Formula; System; Functional; Remark; Equilibrium charge state for EF = E_VBM of 4H-SiC [e]; Defect charge state with the Fermi level at the conduction band edge of 4H-SiC [e]
a C dangling bond (backed by three Si) with added SH near the interface of SiO2 on the polar faces of 4H-SiC; 0.9 Å into the 4H-SiC from interface 2, the C face, (000-1), of 4H-SiC against SiO2; r2SCAN; "one site in one model; shallow levels aren't counted; a lower structure may be missing"; 1; 0.00